Calculated properties

InAs (F-43m) with Sn on 3.7% of the In sites (6.6×10²⁰ cm⁻³), periodic array of neutral dopants, at the undoped r2SCAN+rVV10 lattice, no spin-orbit coupling by TASK on r2SCAN geometries (remark: the same calculation in HSE06 missed its lab check; the band is ill-defined at some k-points; the sampled k-points may miss some valleys) => optical effective mass of the electrons 0.265 m_e, unscreened plasma energy 1.85 eV
InGaZnO4 (R3m) with Ti on 6.25% of the Zn sites (7.7×10²⁰ cm⁻³), crystal with Ga and Zn in separate layers, periodic array of neutral dopants, at the undoped r2SCAN lattice, no spin-orbit coupling by DFT-r2SCAN (remark: the same calculation in HSE06 missed its lab check) => optical effective mass of the electrons 0.528 m_e, unscreened plasma energy 2.00 eV
ZnO (space group P63mc) doped with 1.2×10²¹ cm⁻³ Mo (2.78% of the Zn sublattice), periodic dopant array, charge state q = 0, cell fixed to the undoped r2SCAN lattice, local symmetry 3m, no SOC by LAK on r2SCAN geometries (remark: the same calculation in HSE06 missed its lab check) => optical effective mass of the electrons 0.606 m_e, unscreened plasma energy 2.31 eV
SiGe (F-43m) with Bi on 3.12% of the Si sites (7.3×10²⁰ cm⁻³), ordered alloy, periodic array of neutral dopants, at the undoped r2SCAN lattice, no spin-orbit coupling by TASK on r2SCAN geometries (remark: the same calculation in HSE06 missed its lab check; the band is ill-defined at some k-points; the mass is rough, as the band is strongly mixed) => optical effective mass of the electrons 0.385 m_e, unscreened plasma energy 1.62 eV
H-doped β-Ga2O3 (C2/m, 2.78% of O sites substituted, 1.6×10²¹ cm⁻³), periodic neutral impurity centers of C_s symmetry, first shell of 3 Ga with 1 in tetrahedral coordination, pristine r2SCAN lattice vectors, non-SOC calculation by DFT-r2SCAN (remark: the same calculation in HSE06 missed its lab check; another form is close in energy, and other methods may prefer it) => optical effective mass of the electrons 0.625 m_e, unscreened plasma energy 1.87 eV
phosphorus-doped SiGe (F-43m) with a dopant concentration of 8.7×10²⁰ atoms/cm³ (3.7% of the silicon replaced), chemically ordered alloy, periodic neutral impurities, r2SCAN lattice of the undoped host, spin-orbit coupling neglected by LAK on r2SCAN geometries (remark: the same calculation in HSE06 missed its lab check) => optical effective mass of the electrons 0.403 m_e, unscreened plasma energy 1.72 eV
3C-SiC (F-43m) with Te on 1.56% of the C sites (7.6×10²⁰ cm⁻³), periodic array of neutral dopants, at the undoped r2SCAN lattice, no spin-orbit coupling by LAK on r2SCAN geometries (remark: the same calculation in HSE06 missed its lab check; the mass is rough, as the band is strongly mixed) => optical effective mass of the electrons 0.377 m_e, unscreened plasma energy 2.35 eV
Ge (Fd-3m) with As on 1.85% of the Ge sites (8.1×10²⁰ cm⁻³), periodic array of neutral dopants, at the undoped r2SCAN lattice, no spin-orbit coupling, conduction band edge taken at L by HSE06 on r2SCAN geometries (remark: this method missed its lab check; the sampled k-points may miss some valleys) => optical effective mass of the electrons 0.179 m_e, unscreened plasma energy 2.50 eV
GaAs (F-43m) with S on 1.56% of the As sites (3.4×10²⁰ cm⁻³), periodic array of neutral dopants, at the undoped r2SCAN lattice, no spin-orbit coupling by DFT-r2SCAN (remark: the same calculation in HSE06 missed its lab check; the sampled k-points may miss some valleys) => optical effective mass of the electrons 0.180 m_e, unscreened plasma energy 1.62 eV
Ia-3 In2O3 containing 1.9×10²¹ H atoms/cm³ in place of 4.17% of the O atoms, periodically repeated neutral dopants, lattice constants fixed at the undoped r2SCAN values, no SOC by LAK on r2SCAN geometries (remark: the same calculation in HSE06 missed its lab check) => optical effective mass of the electrons 0.556 m_e, unscreened plasma energy 2.18 eV
Zr-substituted InGaZnO4 (R3m, 25% of the Ga sublattice, 3.1×10²¹ cm⁻³), crystalline, separate Ga and Zn layers, periodic dopants (q = 0), undoped r2SCAN cell, w/o SOC by HSE06 on r2SCAN geometries (remark: this method missed its lab check) => optical effective mass of the electrons 0.597 m_e, unscreened plasma energy 2.66 eV
4H-SiC (space group P6₃mc) in which As replaces 2.08% of the C atoms (1.0×10²¹ cm⁻³), ordered array of neutral impurities on hexagonal (h) sites, 4 nearest-neighbor Si, pure host's r2SCAN lattice, local symmetry 3m, spin-orbit coupling neglected by HSE06 on r2SCAN geometries (remark: this method missed its lab check; another form is close in energy, and other methods may prefer it) => optical effective mass of the electrons 0.431 m_e, unscreened plasma energy 1.80 eV
Te-doped 3C-SiC (F-43m) with 6.25% of the Si sites substituted (3.0×10²¹ cm⁻³), periodically repeated neutral dopants, lattice constants fixed at the undoped r2SCAN values, no SOC by TASK on r2SCAN geometries (remark: the same calculation in HSE06 missed its lab check) => optical effective mass of the electrons 0.454 m_e, unscreened plasma energy 4.29 eV
P-doped 3C-SiC (F-43m) with 6.25% of the C sites substituted (3.0×10²¹ cm⁻³), periodically repeated neutral dopants, lattice constants fixed at the undoped r2SCAN values, no SOC by LAK on r2SCAN geometries (remark: the same calculation in HSE06 missed its lab check) => optical effective mass of the electrons 0.411 m_e, unscreened plasma energy 3.19 eV
H-substituted InGaZnO4 (R3m, 6.25% of the O sublattice, 3.1×10²¹ cm⁻³), crystal with Ga and Zn in separate layers, periodic array of neutral dopants, site beside 1 Ga and 3 Zn, at the undoped r2SCAN lattice, no spin-orbit coupling by LAK on r2SCAN geometries (remark: the same calculation in HSE06 missed its lab check) => optical effective mass of the electrons 0.822 m_e, unscreened plasma energy 2.27 eV
InGaZnO4 (R3m) with Ta on 25% of the Ga sites (3.1×10²¹ cm⁻³), crystal with Ga and Zn in separate layers, periodic array of neutral dopants, at the undoped r2SCAN lattice, no spin-orbit coupling by HSE06 on r2SCAN geometries (remark: this method missed its lab check; the mass is rough, as the band is strongly mixed; dopant states pin the Fermi level, so the carrier count is an estimate) => optical effective mass of the electrons 0.817 m_e, unscreened plasma energy 2.75 eV
W-doped SnO2 (P42/mnm, 3.12% of Sn sites substituted, 8.6×10²⁰ cm⁻³), periodically repeated neutral dopants, lattice constants fixed at the undoped r2SCAN values, no SOC by TASK on r2SCAN geometries (remark: the same calculation in HSE06 missed its lab check; dopant states pin the Fermi level, so the carrier count is an estimate) => optical effective mass of the electrons 0.364 m_e, unscreened plasma energy 1.41 eV
germanium-doped GaAs (F-43m) with a dopant concentration of 3.4×10²⁰ atoms/cm³ (1.56% of the gallium replaced), periodically repeated neutral dopants, lattice constants fixed at the undoped r2SCAN values, no SOC by DFT-r2SCAN (remark: the same calculation in HSE06 missed its lab check; the sampled k-points may miss some valleys) => optical effective mass of the electrons 0.179 m_e, unscreened plasma energy 1.63 eV
Zr-substituted InGaZnO4 (R3m, 25% of the In sublattice, 3.1×10²¹ cm⁻³), crystalline, separate Ga and Zn layers, periodic dopants (q = 0), undoped r2SCAN cell, w/o SOC by TASK on r2SCAN geometries (remark: the same calculation in HSE06 missed its lab check) => optical effective mass of the electrons 0.771 m_e, unscreened plasma energy 2.34 eV
2H-MoS2 (P63/mmc) with Re on 12.5% of the Mo sites (2.3×10²¹ cm⁻³), bulk layered crystal, periodic array of neutral dopants, at the undoped r2SCAN+rVV10 lattice, no spin-orbit coupling by HSE06 on r2SCAN+rVV10 geometries (remark: this method missed its lab check; the sampled k-points may miss some valleys) => optical effective mass of the electrons 0.697 m_e, unscreened plasma energy 2.14 eV
SnO2:Sb (P42/mnm, 4.17% of the Sn sublattice, [Sb] = 1.1×10²¹ cm⁻³), periodically repeated neutral dopants, lattice constants fixed at the undoped r2SCAN values, no SOC by HSE06 on r2SCAN geometries (remark: this method missed its lab check) => optical effective mass of the electrons 0.373 m_e, unscreened plasma energy 2.06 eV
As-doped 3C-SiC (F-43m) with 3.12% of the C sites substituted (1.5×10²¹ cm⁻³), periodically repeated neutral dopants, lattice constants fixed at the undoped r2SCAN values, no SOC by TASK on r2SCAN geometries (remark: the same calculation in HSE06 missed its lab check) => optical effective mass of the electrons 0.344 m_e, unscreened plasma energy 2.46 eV
c-Ge (Fd-3m) at a substitutional P doping level of 8.1×10²⁰ cm⁻³ (atomic fraction 1.85%), neutral dopants arranged periodically, fixed undoped r2SCAN cell, without spin-orbit interaction, E_c evaluated at L by TASK on r2SCAN geometries (remark: the same calculation in HSE06 missed its lab check; the band is ill-defined at some k-points; the sampled k-points may miss some valleys) => optical effective mass of the electrons 0.178 m_e, unscreened plasma energy 2.51 eV
ZnO (space group P63mc) doped with 1.2×10²¹ cm⁻³ Ge (2.78% of the Zn sublattice), periodically repeated neutral dopants, lattice constants fixed at the undoped r2SCAN values, no SOC by LAK on r2SCAN geometries (remark: the same calculation in HSE06 missed its lab check) => optical effective mass of the electrons 0.568 m_e, unscreened plasma energy 2.39 eV